First-principles data

[CCSD(T) with measured sublimation enthalpies] reaction of 1 mol of Rh(CH2CHCH2)(CO)2 gas with 1/4 mol of O2 gas yielding 1 mol of solid Rh, 5/6 mol of CH3CHCH2 gas and 5/2 mol of CO gas: enthalpy change of the reaction at 298 K = -0.69 eV
[ωB97M-V with measured sublimation enthalpies] reaction Ru(cymene)(chd)(g) + 16 O2(g) → Ru(s) + 16 CO2(g) + 11 H2(g), chd: 1,3-cyclohexadiene, cymene: p-cymene (remark: this method missed its lab check): enthalpy change of the reaction at 298 K = -65.15 eV
[ωB97M(2) with measured sublimation enthalpies] reaction Mo(PhMe)2(g) + 3 H2(g) → Mo(s) + PhMe(g) + 7/2 C2H4(g) (remark: the same calculation in ωB97M-V missed its lab check): enthalpy change of the reaction at 298 K = 0.30 eV